## zinc-blende GaAs (F-43m), As on Ga's site next to a vacancy of Ga, charge -1, atom: Ga with 4 As at 2.42 to 2.48 Å, 3.9 Å from the defect
r²SCAN results
Bader charge of Ga (ground state): 0.64 e
change in the Bader charge of Ga (from the perfect crystal): -0.03 e

## β-Ga2O3 (C2/m), F on O's site next to S on O's site, charge +1, on the O site with 3 Ga at 1.84 to 1.94 Å
r²SCAN results
Bader charge of Ga (one atom 2.1 Å from the defect's centre): 1.93 e
Bader charge of Ga (one atom 2.5 Å from the defect's centre): 2.00 e
Bader charge of Ga (one atom 2.6 Å from the defect's centre): 1.77 e
Bader charge of O (mean over 3 atoms 2.7 Å from the defect's centre): -1.30 e
Bader charge of Ga (one atom 2.8 Å from the defect's centre): 1.90 e
Bader charge of O (one atom 2.9 Å from the defect's centre): -1.29 e

## amorphous InGaZnO4 surface with OH at an areal density of 6.9 nm⁻², surface Ga atom (bonded to 3 O, and to O of the adsorbate; 1.3 Å below the adsorbate-free surface's top heavy atom) beside reacted hexafluoroacetylacetone (enol) (split into C5HF6O2 (on Ga) and H (on O)), coverage 0.86 × 10¹⁴ cm⁻²
r2SCAN on r2SCAN+rVV10 geometries results
remark: one small patch, and a learned potential made the glass; the surface is metastable, as it has a lower form; other products may be lower
Bader charge of Ga (ground state): 1.92 e
Bader charge of Ga (with the core hole, counting its charge): 2.31 e

## gallium nitride GaN, fluorine atom occupying a nitrogen lattice site paired with a fluorine atom occupying a nitrogen lattice site, in the q = 0 charge state
r²SCAN results
Bader charge of Ga (one atom 1.9 Å from the defect's centre): 1.06 e
Bader charge of Ga (one atom 2.4 Å from the defect's centre, the lower in value of 2 sorts there): 1.57 e
Bader charge of Ga (one atom 2.4 Å from the defect's centre, the higher in value of 2 sorts there): 1.68 e
Bader charge of Ga (one atom 2.5 Å from the defect's centre): 1.23 e
Bader charge of N (one atom 2.5 Å from the defect's centre): -1.59 e
Bader charge of Ga (one atom 2.7 Å from the defect's centre): 1.67 e